r2SCAN gives CdAlAsSe [R3m] a net magnetization of 0.0 μB per atom. r2SCAN+rVV10 gives Zr5Se8 [Cm] a net magnetization of 0.0 μB per atom. r2SCAN predicts that OsInBa2O6 [Fm-3m, no. 225] has a net magnetization of 0.0 μB per atom. r2SCAN+rVV10 predicts that Ag2CsCl3 [Immm, no. 71] has a net magnetization of 0.0 μB per atom. r2SCAN gives OsTc3Er2 [P63/mmc, no. 194] (remark: 4f moments left out) a net magnetization of 0.0 μB per atom. r2SCAN gives Sr4Fe3O10 [I4/mmm] (remark: the magnetic order is undecided) a net magnetization of 0.7 μB per atom. r2SCAN predicts that Zr2CoCuSn2 [P3m1] has a net magnetization of 0.0 μB per atom. r2SCAN gives TlTi3C2 [P63/mmc, no. 194] a net magnetization of 0.0 μB per atom. r2SCAN gives AlGaCu2Se4 [I-4, no. 82] a net magnetization of 0.0 μB per atom. r2SCAN gives rock-salt ZnS [Fm-3m] a net magnetization of 0.0 μB per atom. r2SCAN gives CaAl2Si2-type Mg2BaAs2 a net magnetization of 0.0 μB per atom. r2SCAN gives AlMn2Si [I4/mmm, no. 139] a net magnetization of 0.0 μB per atom. r2SCAN+rVV10 gives AgAlGeTe4 [I-4] a net magnetization of 0.0 μB per atom. HSE06 gives Cr3KO8 [C2/m, no. 12] a net magnetization of 0.0 μB per atom. r2SCAN predicts that Hf2YN3 [P-3m1, no. 164] has a net magnetization of 0.0 μB per atom. r2SCAN gives Pd3Si [Pm-3m, no. 221] a net magnetization of 0.0 μB per atom. r2SCAN+rVV10 predicts that Fe(C4H8O2)Cl2·2H2O [P21/c, no. 14] has a net magnetization of 0.0 μB per atom. r2SCAN gives BeNa3H5 [I4/mcm, no. 140] a net magnetization of 0.0 μB per atom. r2SCAN gives CuGd3O6 [P-1, no. 2] a net magnetization of 0.0 μB per atom. r2SCAN+D4 predicts that C12TeF10 (bis(pentafluorophenyl) telluride) [P21, no. 4] has a net magnetization of 0.0 μB per atom. r2SCAN gives Hf2Y2N3 [R-3m, no. 166] a net magnetization of 0.0 μB per atom. r2SCAN predicts that Sc4HfN4 [R-3m] has a net magnetization of 0.0 μB per atom. r2SCAN gives Sc2Ba3O7 [I4/mmm, no. 139] (remark: the magnetic order is undecided) a net magnetization of 0.2 μB per atom. r2SCAN+U predicts that VP2O7 [P21, no. 4] (remark: the magnetic order is undecided) has a net magnetization of 0.1 μB per atom.